Calculated properties

A Ga atom (bonded to 4 O; 2.81 Å from the defect) at interstitial H (charge +1; as a hydroxyl; nearest metals In at 2.4 Å, In at 2.7 Å, Zn at 2.8 Å, Ga at 2.8 Å and In at 2.9 Å) in a-InGaZnO₄ was studied in LAK on r²SCAN geometries (remark: such values missed their lab check; a learned potential made the glass), where its NQCC C_Q for Ga-71 equals 9.9 MHz.